Task: estimate the r²SCAN result for a (0001)-oriented surface of rhombohedral KDyO2 (R-3m).
Answer: surface formation energy 0.78 J m⁻²

Q: What does r2SCAN+U give for trigonal CrSnAsO6 (P312)?
A: The site magnetic moment (max.) is 2.37 μB, the magnetisation μ_0M is 0.00 T and the energy change from FM to the most stable non-FM ordering is -7 meV per magnetic atom.

Q: What does r²SCAN give for Nd4GeSe3 (I4/mmm)?
A: The formation energy from the elements is -1.93 eV per atom.

Task: estimate the r²SCAN result for the (010) surface of CsSnS3 (P-1).
Answer: surface formation energy 0.10 J m⁻²

Task: estimate the r²SCAN result for the (101) surface of Ca3Pd2Cu (Pnma).
Answer: work function Φ 2.73 eV

Q: What does r2SCAN+rVV10 give for tetragonal CsSH (cesium hydrosulfide) (I4/m)?
A: The depth of the hole polaron level is 1.02 eV and the self-trapping energy E_ST of a hole is 0.31 eV.

Q: What does HSE give for monoclinic InSbSe (Pm)?
A: The calculated E_gap is 1.20 eV.

Task: estimate the r²SCAN result for TaCoSi (Pnma).
Answer: K_0 253 GPa

Task: estimate the PBE0 result for orthorhombic Ca2ZrO4 (Pbam).
Answer: formation energy from the elements -3.33 eV per atom

Task: estimate the r²SCAN result for an interstitial oxygen atom (O_i) in rhombohedral ordered W0.875Mo0.125 (R-3m).
Answer: binding energy for single-O insertion -0.49 eV, ΔV_rel(O_i) 9.0 Å3 and difference in total cell magnetic moment (with minus without one interstitial O atom) 0.00 μB

Task: estimate the r²SCAN result for a (131)-oriented surface of orthorhombic YTa2N4 (Cmcm).
Answer: surface formation energy 1.66 J m⁻²

Task: estimate the r2SCAN+rVV10 result for monoclinic Y2FeCrO6 (P21/c).
Answer: elongation of the equilibrium crystal shape 1.02, flatness of the minimum-surface-energy crystal shape 1.02, largest {hkl} Wulff area fraction 32 %, weighted surface energy of the Wulff shape 1.758 J m⁻², energy of formation for a particle 5 nanometres in size -2.913 eV per atom and sphericity of the Wulff shape 0.92

Q: What does r2SCAN+rVV10 give for a (331)-oriented surface of cubic Nb3W (Fm-3m)?
A: The surface formation energy is 2.99 J m⁻².

Task: estimate the r²SCAN result for orthorhombic MoCoAs (Pnma).
Answer: V/N 13.3 A^3/atom

Q: What does r2SCAN+rVV10 give for trigonal Ga2SiTe (P-3m1)?
A: The magnetic moment is 0.00 μB per atom.

Q: What does the study of a defect (r2SCAN+rVV10, against HSE06's band edges) give for a bismuth-on-selenium substitution (Bi_Se) in monoclinic Ag2In2Se3S (C2)?
A: The formation energy of the defect with the Fermi level at mid-gap, under growth conditions that favour it is 2.16 eV.

Q: What does r²SCAN give for trigonal ZrGa4C4 (P-3m1)?
A: The magnetic moment is 0.00 μB per atom.

Task: estimate the r²SCAN result for a (110)-oriented surface of cubic TiNiZn2 (Fm-3m) (without spin polarization).
Answer: work function Φ 4.48 eV

Task: estimate the r²SCAN result for cubic Co7NiSi16 (Fm-3m).
Answer: V/N 12.5 A^3/atom

Task: estimate the an optimally tuned hybrid with spin-orbit coupling result for GeSiTe3 (P21/c).
Answer: calculated E_gap 1.91 eV

Task: estimate the r²SCAN result for tetragonal Tb2PdAg (P4/mmm) (remark: 4f levels left out).
Answer: calculated E_gap 0.00 eV

Q: What does r2SCAN+rVV10 give for monoclinic Ge2P2S6 (Pc)?
A: The V/N is 22.8 A^3/atom.

Task: estimate the r²SCAN result for monoclinic Tl5BiTe4 (C2/m).
Answer: shear modulus 7 GPa and E 20 GPa

Task: estimate the r²SCAN result for orthorhombic Sc4AsS2 (Pnma).
Answer: formation energy from the elements -1.67 eV per atom

Task: estimate the r²SCAN result for a (012)-oriented surface of orthorhombic V5AlC2 (Immm).
Answer: surface formation energy 2.70 J m⁻²

Q: What does r2SCAN+rVV10 give for the (100) surface of Hf4O (P2/m)?
A: The work function Φ is 3.98 eV.

Task: estimate the r2SCAN+rVV10 result for Co2B (I4/mcm).
Answer: elongation of the equilibrium crystal shape 1.02, flatness of the minimum-surface-energy crystal shape 1, weighted surface energy of the Wulff shape 3.03 J m⁻², energy of formation for a particle 5 nanometres in size 0.009 eV per atom and sphericity of the Wulff shape 0.95

Task: estimate the GGA-PBEsol result for cubic Ce3AlN (Pm-3m).
Answer: shear modulus 50 GPa and E 124 GPa

Q: What does r2SCAN+U+rVV10 give for triclinic BiNi2SbO6 (P-1)?
A: The ρ_calc is 7.87 g cm⁻³ and the E_hull (compound itself excluded from the hull) is 76 meV atom⁻¹.

Task: estimate the r²SCAN result for tetragonal V3B2 (P4/mbm).
Answer: elongation of the equilibrium crystal shape 1, flatness of the minimum-surface-energy crystal shape 1.06, largest {hkl} Wulff area fraction 38 %, weighted surface energy of the Wulff shape 3.725 J m⁻², energy of formation for a particle 5 nanometres in size -0.512 eV per atom and sphericity of the Wulff shape 0.96

Task: estimate the r²SCAN result for tetragonal YZr2Sn (P4/mmm).
Answer: formation energy from the elements -0.33 eV per atom

Task: estimate the r²SCAN result for Gd7LuGa8O24 (Cm).
Answer: formation energy from the elements -2.94 eV per atom